{"compound": "GaN (wurtzite), Sc content 25% of cation sites", "system": "stress-free, Ga36Sc12N48 SQS supercell, one configuration", "method": "DFT-PBEsol", "remark": "the same calculation in r2SCAN+rVV10 missed its lab check", "ε_xx^∞ (x ⊥ c)": 6.15, "high-frequency dielectric constant parallel to the c axis": 6.35}